Si0.5Ge0.5(100) (2×1) reconstruction with one H on each atom of the dimers, etch step H2O2(g) → H2O (near the surface, with no covalent bond to it) + O (on the site's own Si and its neighbour Ge), with the surface's Si-Ge (the named bond) parted (the first reaction of H2O2 near the Si-Ge dimer bond of (*Ge)(*GeH)(*Si)SiH), starting geometry around one Si atom: bonds of 1.49 Å (Si-H), 2.36 Å (Si-Si), 2.40 and 2.45 Å (Si-Ge), in a cell of 1.22 nm² by r2SCAN+rVV10 (remark: one random arrangement of the alloy) => zero-point correction to the activation barrier (from the adsorbed state) -0.05 eV, zero-point correction to the transition-state energy (relative to the separated reactants) -0.01 eV, zero-point correction to the adsorption energy before reaction 0.03 eV, zero-point correction to the reaction energy (from the separated reactants to the product) 0.04 eV
OH-functionalized amorphous SiO2 at 4.1 OH/nm², etch step (*O)SiF3 + SF4(g) → *OSF3 + SiF4(g) (SF4 breaking the last Si-O back bond; once the site has reacted with 2 HF), initial d(Si-F) = 1.56, 1.57, 1.57 Å and d(Si-O) = 1.60 Å at the reacting Si, 1.60 Å bond broken, cell area 1.45 nm² by r2SCAN+rVV10 (remark: one patch of a glass that a learned potential made; one site of one small amorphous model; the surface is metastable, as it has a lower form) => zero-point correction to the activation barrier (from the adsorbed state) 0.00 eV, zero-point correction to the transition-state energy (relative to the separated reactants) 0.01 eV, zero-point correction to the adsorption energy before reaction 0.01 eV, zero-point correction to the reaction energy (from the separated reactants to the separated products) -0.01 eV
Si(100)-(2×1), with one H on each dimer atom, reaction Si-H* + MgCp2 → Si-Mg(C5H5)* + CpH (ligand exchange on a hydrogen-ended surface), 1.18 nm² cell by r2SCAN+rVV10 => zero-point correction to the activation barrier (from the adsorbed state) -0.07 eV, zero-point correction to the transition-state energy (relative to the separated reactants) -0.07 eV, zero-point correction to the adsorption energy before reaction 0.00 eV, zero-point correction to the reaction energy (from the separated reactants to the separated products) 0.05 eV